Calculated properties

[HSE06] cubic spinel cadmium indate: calculated energy band gap = 2.57 eV
[GGA-PBE] BiBa₂Sb₂ [Immm]: calculated energy band gap = 0.00 eV
[GW (G0W0@r2SCAN)] Hf₂CO₂ [P-3m1]: calculated energy band gap = 1.65 eV
[HSE06] Ta₄Li₁₃O₁₆F [I4/m]: calculated energy band gap = 5.03 eV
[r²SCAN] Ga₂Pd₂Ra [C2/c]: calculated energy band gap = 0.00 eV
[r2SCAN+rVV10] TiCrO₅ [C2/c]: calculated energy band gap = 1.86 eV
[HSE06] Tl3TaSe4 [I-43m]: calculated energy band gap = 2.78 eV
[r²SCAN] CuAgO₂ [P6₃/mmc], non-spin-polarized: calculated energy band gap = 0.00 eV
[GGA-PBE] CsLa3SbTe [I4/mmm]: calculated energy band gap = 0.00 eV
[HSE06] LiZnVO4 [R3]: calculated energy band gap = 5.03 eV
[HSE06] distrontium cerate [Pbam]: calculated energy band gap = 4.18 eV
[r²SCAN] TaLiSe₃ [C2]: calculated energy band gap = 0.74 eV
[DD-r2SCANH with spin-orbit coupling] barium bromate [Fdd2]: calculated energy band gap = 8.16 eV
[HSE06] indium antimonate [P-42₁m]: calculated energy band gap = 2.26 eV
[DD-r2SCANH with spin-orbit coupling] 2H delafossite copper indium oxide: calculated energy band gap = 2.27 eV
[HSE06+D3] Hg₅Bi₂Si₄F₃₆ [R-3]: calculated energy band gap = 4.32 eV
[HSE06+D3] Pb2GeClF5 [Cm]: calculated energy band gap = 4.32 eV
[DD-r2SCANH with spin-orbit coupling] WCs₃O₄F [I4/mcm]: calculated energy band gap = 8.78 eV
[HSE06] La₃O₄I [P4/mmm]: calculated energy band gap = 4.02 eV
[HSE06] GaAgTeS [Pmm2]: calculated energy band gap = 0.22 eV
[GGA-PBE] Rh₂Nb [Pnma]: calculated energy band gap = 0.00 eV
[HSE06] Na₇O₂Cl₃ [I4/mmm]: calculated energy band gap = 3.58 eV
[HSE06] K2BaO2 [P-4m2]: calculated energy band gap = 3.40 eV
[r2SCAN+rVV10] SrHfB₂O₆ [R-3]: calculated energy band gap = 5.85 eV
[HSE06] PdP₂H₂ [P2₁/c]: calculated energy band gap = 2.16 eV
[an optimally tuned hybrid] Na₄P₄O₈N₄H₄·2H₂O [C2/c]: calculated energy band gap = 8.39 eV
[HSE06] BiLa₃O₄I₄ [P4mm]: calculated energy band gap = 3.45 eV
[r2SCAN+rVV10] 1T-zirconium ditelluride [P-3m1]: calculated energy band gap = 0.00 eV
[optB86b-vdW] LiCsO [Cmce]: calculated energy band gap = 2.52 eV
[r²SCAN] Zr2Cu3P4 [Pm]: calculated energy band gap = 0.00 eV
[DD-RSH-CAM with spin-orbit coupling] ordered Ba₀.₂Sr₀.₈O [I4/m]: calculated energy band gap = 5.60 eV
[an optimally tuned hybrid with spin-orbit coupling] (NH4)2Zn2P6O18·8H2O [P-1]: calculated energy band gap = 9.30 eV